Task: estimate the vdW-DF-C09 result for tetragonal LaRhAu₂ (space group #139).
Answer: elastic constant C13 108.0 GPa, elastic constant C33 201.4 GPa, elastic constant C44 60.07 GPa and Hill-averaged Poisson ratio 0.355

Q: What does PBEsol give for tetragonal Mn₄Al₃GaGe₄ (space group #107)?
A: The elastic constant C13 is 81.33 GPa, the elastic constant C33 is 278.4 GPa, the elastic constant C44 is 72.39 GPa, the maximum local spin moment is 1.717 μ_B, the Hill-averaged Poisson ratio is 0.290 and the longitudinal wave speed cL in a polycrystal is 5.972 km/s.

Q: What does PBEsol give for tetragonal Li₂InAsS₄ (space group #121)?
A: The elastic constant C13 is 14.25 GPa, the elastic constant C33 is 34.54 GPa, the elastic constant C44 is 14.97 GPa, the Hill-averaged Poisson ratio is 0.259, the longitudinal wave speed cL in a polycrystal is 3.847 km/s and the shear sound speed (polycrystalline) is 2.194 km/s.

Task: estimate the PBEsol result for rhombohedral KZnSH (space group #166).
Answer: elastic constant C13 22.71 GPa, elastic constant C33 51.94 GPa, elastic constant C44 26.42 GPa, Hill-averaged Poisson ratio 0.253, longitudinal wave speed cL in a polycrystal 4.800 km/s and shear sound speed (polycrystalline) 2.759 km/s

Task: estimate the HSE06 result for hexagonal TiAuAl (space group #187).
Answer: elastic constant C13 82.30 GPa, elastic constant C33 226.5 GPa, elastic constant C44 61.32 GPa, Hill-averaged Poisson ratio 0.294, longitudinal wave speed cL in a polycrystal 5.061 km/s and shear sound speed (polycrystalline) 2.733 km/s

Task: estimate the PBEsol result for BaCuTe2 (space group I-4m2).
Answer: elastic constant C13 36.99 GPa, elastic constant C33 63.48 GPa, elastic constant C44 21.72 GPa, intraband plasma frequency ωp (isotropic average) 3.177 eV, in-plane Drude plasma frequency 2.541 eV and Drude plasma energy ħω_p along the c axis 4.168 eV

Q: What does HSE06 give for hexagonal CaCdOS (space group #186)?
A: The elastic constant C13 is 46.49 GPa, the elastic constant C33 is 112.0 GPa, the elastic constant C44 is 29.26 GPa, the Hill-averaged Poisson ratio is 0.304, the longitudinal wave speed cL in a polycrystal is 5.097 km/s and the shear sound speed (polycrystalline) is 2.705 km/s.

Task: estimate the PBEsol result for trigonal Al₆AsSb₅ (space group #156).
Answer: elastic constant C13 30.40 GPa, elastic constant C33 108.5 GPa, elastic constant C44 26.67 GPa, Hill-averaged Poisson ratio 0.272, empirical Vickers hardness estimate 4.545 GPa and longitudinal wave speed cL in a polycrystal 4.801 km/s

Q: What does PBEsol give for rhombohedral LiMgP (space group #166)?
A: The elastic constant C13 is 21.36 GPa, the elastic constant C33 is 97.11 GPa, the elastic constant C44 is 36.72 GPa, the Hill-averaged Poisson ratio is 0.198, the longitudinal wave speed cL in a polycrystal is 7.331 km/s and the shear sound speed (polycrystalline) is 4.497 km/s.

Task: estimate the BEEF-vdW result for rhombohedral FrBe₂BO₃F₂ (space group #155).
Answer: elastic constant C13 23.49 GPa, elastic constant C33 46.91 GPa, elastic constant C44 18.74 GPa, Hill-averaged Poisson ratio 0.242, longitudinal wave speed cL in a polycrystal 4.856 km/s and shear sound speed (polycrystalline) 2.835 km/s

Task: estimate the vdW-DF2 result for rhombohedral ScAuO₂ (space group #166).
Answer: elastic constant C13 84.94 GPa, elastic constant C33 303.7 GPa, elastic constant C44 20.84 GPa, Hill-averaged Poisson ratio 0.342, longitudinal wave speed cL in a polycrystal 4.921 km/s and shear sound speed (polycrystalline) 2.410 km/s

Task: estimate the PBEsol result for rhombohedral ordered In₀.₄Al₀.₆P (space group #160).
Answer: elastic constant C13 43.49 GPa, elastic constant C33 149.0 GPa, elastic constant C44 34.39 GPa, Hill-averaged Poisson ratio 0.284, empirical Vickers hardness estimate 5.929 GPa and longitudinal wave speed cL in a polycrystal 6.135 km/s

Task: estimate the HSE06 result for tetragonal ZrZn₂Ge (space group #123).
Answer: elastic constant C13 64.03 GPa, elastic constant C33 158.8 GPa, elastic constant C44 65.52 GPa, Hill-averaged Poisson ratio 0.252, longitudinal wave speed cL in a polycrystal 5.112 km/s and shear sound speed (polycrystalline) 2.944 km/s

Task: estimate the WC result for K2ZrH6 (space group P-62m).
Answer: elastic constant C13 11.47 GPa, elastic constant C33 119.5 GPa, elastic constant C44 17.68 GPa, Hill-averaged Poisson ratio 0.239, longitudinal wave speed cL in a polycrystal 5.175 km/s and shear sound speed (polycrystalline) 3.032 km/s

Q: What does PBEsol give for rhombohedral TiSn₃S₈ (space group #166)?
A: The elastic constant C13 is 21.49 GPa, the elastic constant C33 is 87.69 GPa, the elastic constant C44 is 24.94 GPa, the Hill-averaged Poisson ratio is 0.243, the longitudinal wave speed cL in a polycrystal is 4.272 km/s and the shear sound speed (polycrystalline) is 2.489 km/s.

Q: What does rVV10 give for SnZnSe2 (space group P63mc)?
A: The elastic constant C13 is 12.65 GPa, the elastic constant C33 is 36.08 GPa, the elastic constant C44 is 5.05 GPa and the Hill-averaged Poisson ratio is 0.320.